When an O atom (bonded to 2 In and 1 Ga at 1.83 to 2.13 Å) in a-In–Ga–Zn–O with cation ratio In:Ga:Zn = 1:4:1 (defect-free, quenched sample 2) is calculated with HSE06 on r2SCAN geometries (remark: such values missed their lab check; a learned potential made the glass; the sign means little, as η is near 1), the ¹⁷O NMR quadrupolar coupling parameter C_Q is 4.44 MHz.
We ran LAK on r2SCAN geometries on an O atom (bonded to 1 In, 2 Ga and 1 Zn; 2.85 Å from the defect) at interstitial H (charge -1; as a hydroxyl; nearest metals Ga at 2.5 Å, Zn at 2.6 Å, Ga at 2.6 Å, In at 2.8 Å and Ga at 3.0 Å) in a-InGaZnO4 (cooling rate 270 K/ps) (remark: such values missed their lab check; a learned potential made the glass; metals trap two of the electrons, and in HSE06 such forms are almost never as stable as charge +1; includes a lasting rearrangement of the glass) and found that its ¹⁷O NMR quadrupolar coupling parameter C_Q is 3.22 MHz.
When an O atom (bonded to 3 Ga; 3.87 Å from the defect) (the higher in coupling of 2 such) at an O vacancy holding two H (charge +2; as one H on metal and a hydroxyl; the missing O was bonded to 3 Ga; nearest metals Ga at 1.8 Å, Ga at 1.9 Å, Ga at 2.2 Å, Ga at 3.4 Å and Ga at 3.7 Å) in amorphous ternary oxide containing gallium and zinc in a mole ratio of 5 to 1 is calculated with HSE06 on r2SCAN geometries (remark: such values missed their lab check; a learned potential made the glass), the ¹⁷O NMR quadrupolar coupling parameter C_Q is 6.21 MHz.
When an O atom (bonded to 4 In at 2.15 to 2.21 Å) in a-In–Ga–Zn–O with cation ratio In:Ga:Zn = 10:1:1 (defect-free, quenched sample 4) is calculated with DFT (r2SCAN) (remark: such values missed their lab check; a learned potential made the glass; the sign means little, as η is near 1), the ¹⁷O NMR quadrupolar coupling parameter C_Q is -1.05 MHz and the η_Q is 0.92.